tetragonal Cu8O3S (No. 111), under uniaxial strain of -2% in the [110] direction
functional: MACE-MPA-0+D3(BJ) (machine-learned potential)
energy relative to the unstrained cell: -0.370 meV/atom
uniaxial stress, positive in tension: 0.439 GPa

cubic F6FeK2Tl (No. 225)
functional: PBE+U
largest spin moment on one atom: 4.400 μB

trigonal Nb3Se7TeW (No. 156)
functional: GFN1-xTB (tight binding)
volume: 17.7 Å³/atom

rhombohedral BeHgS2 (No. 160)
functional: revPBE+D3(BJ)
formation energy: -0.55 eV/atom

Hf3Zr2CN4 (Immm), +3.6% biaxial strain in the (001) plane
functional: DFT (PBEsol)
lattice constant a: 3.325 Å
lattice constant b: 4.699 Å
lattice constant c: 15.73 Å
density: 10.62 g/cm³
mean distance to the nearest neighbour: 2.283 Å
shortest distance from Zr to its first shell of neighbours: 2.299 Å

orthorhombic Ge4PbSi2Sn (No. 42), (001) in-plane biaxial strain of -1.5%
functional: PET-MAD-S 1.6 (machine-learned potential)
energy relative to the unstrained cell: 3.580 meV/atom
mean in-plane stress, positive in tension: -1.491 GPa

trigonal BeCd3S2Se2 (No. 156), (11-20) in-plane biaxial strain of +0.5%
functional: DFT (PBEsol)
computed smallest direct gap: 0.781 eV

orthorhombic sodium trifluorozincate (No. 62), (001) in-plane biaxial strain of +3%
functional: HSE06@PBE
computed smallest direct gap: 6.253 eV

orthorhombic zinc germanium dinitride (No. 33), (001) in-plane biaxial strain of +1%
functional: DFT (PBE)
energy relative to the unstrained cell: 2.353 meV/atom
mean in-plane stress, positive in tension: 3.576 GPa

orthorhombic CoHfSi2 (No. 47)
functional: DFT (PBE)
formation energy: -0.35 eV/atom

cubic cesium strontium iodide (No. 221)
functional: SevenNet-0+D3(BJ) (machine-learned potential)
longitudinal speed of sound in a polycrystal: 2.296 km/s
transverse speed of sound in a polycrystal: 1.111 km/s
elastic Debye temperature: 99.83 K

trigonal Au3PdSn (No. 156), (0001) in-plane biaxial strain of -0.75%
functional: revTPSS
density of states within about 0.2 eV of the Fermi level: 0.429 states/eV per atom

InGaO3 (R32)
functional: DFT (PBE)
lattice constant a: 5.340 Å
lattice constant c: 14.11 Å
density: 6.650 g/cm³
mean distance to the nearest neighbour: 2.055 Å

hexagonal AlC2Nb (No. 186), using the GaNbC2 cell parameters
functional: PET-OMAD-S (machine-learned potential)
lowest optical phonon at the zone centre (negative if imaginary): 91.33 cm⁻¹

tetragonal Ag2CuMo2 (No. 107), +4.5% shear, axes [100] and [001]
functional: EAM (force field)
energy relative to the unstrained cell: 6.290 meV/atom
shear stress: 2.710 GPa

monoclinic Pb6S5Se (No. 12), (010) in-plane biaxial strain of -0.75%
functional: DFT (PBE)
longest distance from S to its first shell of neighbours: 3.031 Å
strain normal to the (010) plane: 0.566 %

rhombohedral CGeHfSn (No. 160)
functional: DFT (PBE)
volume: 20.0 Å³/atom

cubic O7Os2Sc2 (No. 227)
functional: SevenNet-0 (machine-learned potential)
bulk modulus: 207 GPa

hexagonal CuNa2O4Sb (No. 187)
functional: PBE+D4
density of states within about 0.2 eV of the Fermi level: 0.243 states/eV per atom

HgAg6Cl8 (Fm-3m)
functional: revTPSS
computed smallest direct gap: 0.942 eV

rhombohedral AlGa4P5 (No. 160)
functional: optB88-vdW
hole mass (harmonic mean over directions): 0.209 m_e

TiNi3GeSi3 (Pm)
functional: MACE-MPA-0 (machine-learned potential)
shear modulus (Hill average): 48.73 GPa
Young's modulus (Hill average): 131.1 GPa
Poisson's ratio (Hill average): 0.345
longitudinal speed of sound in a polycrystal: 5.898 km/s
transverse speed of sound in a polycrystal: 2.869 km/s
elastic Debye temperature: 404.5 K

Sc2InN3 (C2/m)
functional: DFT (PBE)
lattice constant a: 16.78 Å
lattice constant b: 3.253 Å
lattice constant c: 5.595 Å
density: 5.672 g/cm³
mean distance to the nearest neighbour: 2.257 Å
β of the conventional cell: 108.9 °

HfZrO4 (Pmmn)
functional: optB86b-vdW
remark: doubtful: it includes the strain energy of another functional's geometry
formation energy: -3.72 eV/atom